First-principles data

monoclinic HfO2, Ti–S complex (TiHf–SO), charge -2, spin 1, on the O site with 3 Hf at a mean 2.08 Å, about C1 symmetry, nucleus: O with 2 Hf at 1.99 to 2.03 Å and 1 Ti at 2.19 Å, 2.19 Å from the atom with the most spin; hybrid DFT (HSE06); Np↑ − Np↓ in the atom's PAW sphere: -0.001 electrons